When rock-salt CaSe in Fm-3m is calculated with DFT (r2SCAN), the average electron effective mass is 0.40 m₀.
When tetragonal Al₂AsSb in P4̄m2 is calculated with DFT (LDA), the average electron effective mass is 0.11 m₀.
When zinc-blende InP (pressurized to 6 GPa) is calculated with DFT (LDA), the average electron effective mass is 0.07 m₀. As measured, InP (F-43m) at ambient pressure has an electron mass of 0.078 m_e (298 K).
We ran DFT (PBEsol) on cubic CdF₂ and found that its average electron effective mass is 0.37 m₀. When it is measured, the electron mass is 0.4 m_e.
When trigonal ZrSiC₂ in P3m1 (uniaxial strain ε = +2.4% along [112̄0]) is calculated with DFT (PBE) (remark: doubtful), the average electron effective mass is 0.28 m₀.
When anatase TiO₂ is calculated with DFT (PBE), the average electron effective mass is 0.61 m₀. Experiment gives it an electron mass of 1 m_e (anatase, approximate).
We ran DFT (PBEsol) on zinc-blende AlP in F-43m and found that its average electron effective mass is 0.32 m₀.
We ran WC on wurtzite BN and found that its average electron effective mass is 0.41 m₀.
When antiperovskite Ca₃NSb (uniaxial strain ε = +1.6% along [001]) is calculated with RPBE, the average electron effective mass is 0.19 m₀.
When trigonal ScInAlN₃ in P3m1 is calculated with DFT (PBE), the average electron effective mass is 0.53 m₀.
When Al3PAs2 in I-4m2 is calculated with DFT (r2SCAN) (remark: doubtful), the average electron effective mass is 0.32 m₀.
When CaMg2Sb2 in P-3m1 is calculated with DFT (LDA), the average electron effective mass is 0.27 m₀.